Formula; Symmetry; System; Functional; Remark; Result
hexagonal La₂O₃; P-3m1; Bi(La) defect, q = -2; DFT (r2SCAN); metastable, as the same atoms form a lower defect; "average Bader charge of 2 La atoms 3.8 Å from the defect center 2.08 e; average Bader charge of 2 O atoms 3.9 Å from the defect center -1.37 e; average Bader charge of 2 La atoms 4.1 Å from the defect center 2.07 e; Bader atomic charge at a single La site (distance to defect centre: 4.2 Å) 2.06 e; average Bader charge of 2 La atoms 4.6 Å from the defect center 2.07 e"
W2N; I41/amd; La on W's site; DFT (r2SCAN); -; "Bader charge on La 1.18 e; atomic magnetic moment of lanthanum 0 Bohr magnetons; trace of the relaxation volume tensor 13.9 Å3; shortest lanthanum-nitrogen distance 2.33 Å; shortest lanthanum-tungsten distance 2.95 Å"
interstitial La atom in amorphous hydrogenated silicon carbonitride, a-SiCN:H, containing 21 at.% H; -; charge state +1, averaged over cells; DFT (r2SCAN); "the glass is a bond-switching model; the guest binds to a flaw of the glass in some cells"; "Bader net charge qB of La at the initial site of the migration path 2.07 e; total magnetic moment in the initial state of migration 0.0 Bohr magnetons; closest-atom distance from La at the starting site for migration 2.33 Å; lattice strain energy of the amorphous network before the migration jump 2.41 eV"
cubic Au; Fm-3m; vacancy-mediated migration of La, on the Au sublattice, in a pair with one Au vacancy; DFT (r2SCAN); -; "net atomic charge of La from Bader analysis, lowest-energy state 1.71 e; local magnetic moment on La in the most stable configuration 0 Bohr magnetons; defect relaxation volume in the ground state 9.6 Å3; nearest lanthanum-gold separation in the lowest-energy state 2.95 Å"
lanthanum interstitial in amorphous MoN; -; starting positions at the largest voids, after relaxation, mean over sites; DFT (r2SCAN); a learned potential made the glass; "net Bader charge on La at the saddle point of the lowest-barrier jump 1.75 e; Bader volume of La at the saddle point of the lowest-barrier hop 18.5 Å3; m_La at the transition state (TS) of the lowest-barrier hop 0 Bohr magnetons; distance between La and the closest neighboring atom at the saddle point of the lowest-barrier jump 2.33 Å"